Simulation summary

| Compound | Symmetry | Method | Result |
|---|---|---|---|
| Nb2Ru5SnB2 | P4/mbm | DFT (r2SCAN) | bare plasma frequency ωpl 3.10 eV; vF,rms 3.98 ×10⁵ m/s; ρλ 21.6 ×10⁻¹⁶ Ω m²; ħω_p,min 1.37 eV; highest plasma frequency ωp in any direction 5.00 eV; best-axis ρλ 8.78 ×10⁻¹⁶ Ω m² |
| tetragonal ScVP | P4/nmm, No. 129 | DFT (r2SCAN) | bare plasma frequency ωpl 3.60 eV; vF,rms 3.93 ×10⁵ m/s; ρλ 15.3 ×10⁻¹⁶ Ω m²; ħω_p,min 2.77 eV; highest plasma frequency ωp in any direction 3.95 eV; best-axis ρλ 12.6 ×10⁻¹⁶ Ω m² |
| orthorhombic Pt2SnSb | Pmma, No. 51 | DFT (r2SCAN) | bare plasma frequency ωpl 6.09 eV; vF,rms 8.43 ×10⁵ m/s; ρλ 11.8 ×10⁻¹⁶ Ω m²; ħω_p,min 5.75 eV; highest plasma frequency ωp in any direction 6.41 eV; best-axis ρλ 10.3 ×10⁻¹⁶ Ω m² |
| monoclinic Tl2PaSn2S6 | C2/m, No. 12 | r²SCAN+rVV10 | bare plasma frequency ωpl 1.79 eV; vF,rms 2.69 ×10⁵ m/s; ρλ 43.9 ×10⁻¹⁶ Ω m²; ħω_p,min 0.77 eV; highest plasma frequency ωp in any direction 2.36 eV; best-axis ρλ 26.7 ×10⁻¹⁶ Ω m² |
| cubic TiFeCuSn | F-43m, No. 216 | DFT (r2SCAN) | bare plasma frequency ωpl 3.69 eV; vF,rms 4.50 ×10⁵ m/s; ρλ 17.5 ×10⁻¹⁶ Ω m² |
| hexagonal Ti6PdGe2 | P-62m, No. 189 | DFT (r2SCAN) | bare plasma frequency ωpl 1.62 eV; vF,rms 1.74 ×10⁵ m/s; ρλ 35.8 ×10⁻¹⁶ Ω m²; ħω_p,min 1.27 eV; highest plasma frequency ωp in any direction 2.16 eV; best-axis ρλ 21.4 ×10⁻¹⁶ Ω m² |
| trigonal BaLaIn2Sn2 | P-3m1, No. 164 | DFT (r2SCAN) | bare plasma frequency ωpl 3.23 eV; vF,rms 5.97 ×10⁵ m/s; ρλ 29.1 ×10⁻¹⁶ Ω m²; ħω_p,min 3.09 eV; highest plasma frequency ωp in any direction 3.49 eV; best-axis ρλ 26.0 ×10⁻¹⁶ Ω m² |
| monoclinic HgV2Te4 | C2/m, No. 12 | r²SCAN+rVV10 | bare plasma frequency ωpl 2.17 eV; vF,rms 3.55 ×10⁵ m/s; ρλ 39.9 ×10⁻¹⁶ Ω m²; ħω_p,min 1.19 eV; highest plasma frequency ωp in any direction 3.14 eV; best-axis ρλ 18.6 ×10⁻¹⁶ Ω m² |
| Co6Ge5 | C2/m | DFT (r2SCAN) | bare plasma frequency ωpl 1.99 eV; vF,rms 2.06 ×10⁵ m/s; ρλ 28.5 ×10⁻¹⁶ Ω m²; ħω_p,min 1.62 eV; highest plasma frequency ωp in any direction 2.47 eV; best-axis ρλ 20.3 ×10⁻¹⁶ Ω m² |
| orthorhombic La4GaC | Cmc2_1, No. 36 | DFT (r2SCAN) | bare plasma frequency ωpl 2.02 eV; vF,rms 2.57 ×10⁵ m/s; ρλ 33.2 ×10⁻¹⁶ Ω m²; ħω_p,min 1.68 eV; highest plasma frequency ωp in any direction 2.26 eV; best-axis ρλ 28.2 ×10⁻¹⁶ Ω m² |
| tetragonal LaRhAuAl2 | P4/nmm, No. 129 | DFT (r2SCAN) | bare plasma frequency ωpl 3.78 eV; vF,rms 4.58 ×10⁵ m/s; ρλ 17.9 ×10⁻¹⁶ Ω m²; ħω_p,min 3.15 eV; highest plasma frequency ωp in any direction 4.05 eV; best-axis ρλ 15.2 ×10⁻¹⁶ Ω m² |
| cubic La4Rh7Ga6 | Im-3m, No. 229 | DFT (r2SCAN) | bare plasma frequency ωpl 3.29 eV; vF,rms 3.97 ×10⁵ m/s; ρλ 18.9 ×10⁻¹⁶ Ω m² |
| La5Sb4S | I4/m | r²SCAN+rVV10 | bare plasma frequency ωpl 2.70 eV; vF,rms 6.01 ×10⁵ m/s; ρλ 41.0 ×10⁻¹⁶ Ω m²; ħω_p,min 2.63 eV; highest plasma frequency ωp in any direction 2.82 eV; best-axis ρλ 37.6 ×10⁻¹⁶ Ω m² |
| monoclinic Ca2PtAg | P2_1/m, No. 11 | DFT (r2SCAN) | bare plasma frequency ωpl 3.93 eV; vF,rms 6.24 ×10⁵ m/s; ρλ 21.3 ×10⁻¹⁶ Ω m²; ħω_p,min 3.28 eV; highest plasma frequency ωp in any direction 4.40 eV; best-axis ρλ 17.6 ×10⁻¹⁶ Ω m² |
| hexagonal CaMgZn | P-62m, No. 189 | DFT (r2SCAN) | bare plasma frequency ωpl 4.97 eV; vF,rms 5.64 ×10⁵ m/s; ρλ 12.6 ×10⁻¹⁶ Ω m²; ħω_p,min 4.66 eV; highest plasma frequency ωp in any direction 5.54 eV; best-axis ρλ 10.4 ×10⁻¹⁶ Ω m² |
| rhombohedral BaCu2Sn | R-3m, No. 166 | DFT (r2SCAN) | bare plasma frequency ωpl 4.18 eV; vF,rms 7.11 ×10⁵ m/s; ρλ 21.2 ×10⁻¹⁶ Ω m²; ħω_p,min 2.52 eV; highest plasma frequency ωp in any direction 4.80 eV; best-axis ρλ 16.9 ×10⁻¹⁶ Ω m² |
| cubic Zr6In2N | Fm-3m, No. 225 | DFT (r2SCAN) | bare plasma frequency ωpl 1.96 eV; vF,rms 1.88 ×10⁵ m/s; ρλ 26.5 ×10⁻¹⁶ Ω m²; charge-current spin polarization Pj -78 % |
| triclinic Mn3O5F | P-1, No. 2 | r²SCAN+U | bare plasma frequency ωpl 1.52 eV; vF,rms 2.59 ×10⁵ m/s; ρλ 58.8 ×10⁻¹⁶ Ω m²; ħω_p,min 1.20 eV; highest plasma frequency ωp in any direction 1.74 eV; best-axis ρλ 43.1 ×10⁻¹⁶ Ω m² |
| monoclinic ordered Hf0.5Ti0.5Ni | P2_1/m, No. 11 | DFT (r2SCAN) | bare plasma frequency ωpl 3.29 eV; vF,rms 3.12 ×10⁵ m/s; ρλ 15.4 ×10⁻¹⁶ Ω m²; ħω_p,min 2.99 eV; highest plasma frequency ωp in any direction 3.73 eV; best-axis ρλ 12.5 ×10⁻¹⁶ Ω m² |
| tetragonal CaCoIrB2 | I-4m2, No. 119 | DFT (r2SCAN) | bare plasma frequency ωpl 1.86 eV; vF,rms 3.61 ×10⁵ m/s; ρλ 56.5 ×10⁻¹⁶ Ω m²; ħω_p,min 1.47 eV; highest plasma frequency ωp in any direction 2.03 eV; best-axis ρλ 47.6 ×10⁻¹⁶ Ω m² |
| tetragonal Er2Ni2Sn | P4/mbm, No. 127 | DFT (r2SCAN) | bare plasma frequency ωpl 4.19 eV; vF,rms 4.86 ×10⁵ m/s; ρλ 14.8 ×10⁻¹⁶ Ω m²; ħω_p,min 3.38 eV; highest plasma frequency ωp in any direction 5.46 eV; best-axis ρλ 9.81 ×10⁻¹⁶ Ω m² |
| monoclinic MgRh4Ir | C2/m, No. 12 | DFT (r2SCAN) | bare plasma frequency ωpl 4.96 eV; vF,rms 3.16 ×10⁵ m/s; ρλ 7.25 ×10⁻¹⁶ Ω m²; ħω_p,min 3.79 eV; highest plasma frequency ωp in any direction 6.50 eV; best-axis ρλ 4.70 ×10⁻¹⁶ Ω m² |
| TiCuGe | P-62m | DFT (r2SCAN) | bare plasma frequency ωpl 0.56 eV; vF,rms 2.00 ×10⁵ m/s; ρλ 377 ×10⁻¹⁶ Ω m²; ħω_p,min 0.47 eV; highest plasma frequency ωp in any direction 0.60 eV; best-axis ρλ 325 ×10⁻¹⁶ Ω m² |
| orthorhombic LaIrSn2 | Cmcm, No. 63 | DFT (r2SCAN) | bare plasma frequency ωpl 4.29 eV; vF,rms 6.45 ×10⁵ m/s; ρλ 17.7 ×10⁻¹⁶ Ω m²; ħω_p,min 2.37 eV; highest plasma frequency ωp in any direction 5.28 eV; best-axis ρλ 11.6 ×10⁻¹⁶ Ω m² |
| Y2MgSn2 | P4/mbm | DFT (r2SCAN) | bare plasma frequency ωpl 2.71 eV; vF,rms 4.97 ×10⁵ m/s; ρλ 34.7 ×10⁻¹⁶ Ω m²; ħω_p,min 2.50 eV; highest plasma frequency ωp in any direction 3.08 eV; best-axis ρλ 26.3 ×10⁻¹⁶ Ω m² |
| tetragonal Mg2Pd5SnSi2 | P4/mbm, No. 127 | DFT (r2SCAN) | bare plasma frequency ωpl 3.83 eV; vF,rms 5.46 ×10⁵ m/s; ρλ 19.7 ×10⁻¹⁶ Ω m²; ħω_p,min 3.41 eV; highest plasma frequency ωp in any direction 4.56 eV; best-axis ρλ 15.4 ×10⁻¹⁶ Ω m² |
| tetragonal ScCr2Ga4 | I4/mmm, No. 139 | DFT (r2SCAN) | bare plasma frequency ωpl 3.01 eV; vF,rms 4.12 ×10⁵ m/s; ρλ 22.9 ×10⁻¹⁶ Ω m²; ħω_p,min 2.61 eV; highest plasma frequency ωp in any direction 3.19 eV; best-axis ρλ 21.0 ×10⁻¹⁶ Ω m² |
| orthorhombic Gd2YNi3Al3 | Amm2, No. 38 | DFT (r2SCAN) | bare plasma frequency ωpl 2.56 eV; vF,rms 2.66 ×10⁵ m/s; ρλ 22.1 ×10⁻¹⁶ Ω m²; ħω_p,min 2.15 eV; highest plasma frequency ωp in any direction 3.01 eV; best-axis ρλ 17.6 ×10⁻¹⁶ Ω m² |
| orthorhombic Ta3Mo | Pmma, No. 51 | DFT (r2SCAN) | bare plasma frequency ωpl 6.25 eV; vF,rms 5.51 ×10⁵ m/s; ρλ 7.43 ×10⁻¹⁶ Ω m²; ħω_p,min 4.80 eV; highest plasma frequency ωp in any direction 7.59 eV; best-axis ρλ 5.04 ×10⁻¹⁶ Ω m² |
| hexagonal ScGaAl | P-6m2, No. 187 | DFT (r2SCAN) | bare plasma frequency ωpl 4.73 eV; vF,rms 6.28 ×10⁵ m/s; ρλ 15.2 ×10⁻¹⁶ Ω m²; ħω_p,min 3.97 eV; highest plasma frequency ωp in any direction 5.96 eV; best-axis ρλ 10.3 ×10⁻¹⁶ Ω m² |
| Y2MnGe2 | C2/m | DFT (r2SCAN) | bare plasma frequency ωpl 1.11 eV; vF,rms 2.85 ×10⁵ m/s; ρλ 122 ×10⁻¹⁶ Ω m²; ħω_p,min 0.79 eV; highest plasma frequency ωp in any direction 1.50 eV; best-axis ρλ 70.8 ×10⁻¹⁶ Ω m² |
| BaAg2GeAs | I4mm | DFT (r2SCAN) | bare plasma frequency ωpl 4.02 eV; vF,rms 7.70 ×10⁵ m/s; ρλ 23.7 ×10⁻¹⁶ Ω m²; ħω_p,min 3.79 eV; highest plasma frequency ωp in any direction 4.13 eV; best-axis ρλ 23.1 ×10⁻¹⁶ Ω m² |